| Compound | Case | Theory | Remark | Result |
|---|---|---|---|---|
| a-Si2N2O with mixed termination (1.7 NH2 + 3.4 OH + 3.4 NH per nm²) | reaction N-H* + SiH4 → N-SiH3* + H2, 1.18 nm² cell | r2SCAN+rVV10 | its edge-sharing tetrahedra may be unusually reactive; one patch of a glass that a learned potential made; the slab has a lower form | length of the new Si-N bond in the product 1.73 Å |
| β-Si3N4(0001) with NH2 at 6.0 × 10¹⁴ cm⁻² and NH at 6.0 × 10¹⁴ cm⁻² | reaction N-H* + SiHCl3 → N-SiCl3* + H2 (first ligand exchange), 1.50 nm² cell | r2SCAN+rVV10 | - | length of the new Si-N bond in the product 1.66 Å; length of the new H-N bond in the product 1.03 Å |
| AlN(10-10), with one NH2 on each top Al and one H on each top N | reaction N-H* + SiH(NMe2)3 → N-SiH(NMe2)2* + HNMe2 (first ligand exchange), 0.93 nm² cell | r2SCAN+rVV10 | other bonds change too | length of the new Si-N bond in the product 1.70 Å |
| TiN(111), with a full layer of NH in the places of the next N | reaction N-H* + SiMe3(NMe2) → N-SiMe3* + HNMe2 (SiMe3(NMe2) = (dimethylamino)trimethylsilane), 0.93 nm² cell | r2SCAN+rVV10 | - | length of the new Si-N bond in the product 1.74 Å |
| bare GaN film surface, (10-10) orientation | reaction SiMe3(NMe2) → SiMe3* + NMe2* (dissociative adsorption), 0.99 nm² cell | r2SCAN+rVV10 | - | length of the new Si-N bond in the product 1.80 Å; length of the new N-Ga bond in the product 1.87 Å |
| Si(100)-(2×1), with one NH2 and one H on each dimer, and every NH2 on the same side of the row | reaction N-H* + SiMe3(NMe2) → N-SiMe3* + HNMe2 (SiMe3(NMe2) = (dimethylamino)trimethylsilane), 1.18 nm² cell | r2SCAN+rVV10 | - | length of the new Si-N bond in the product 1.73 Å |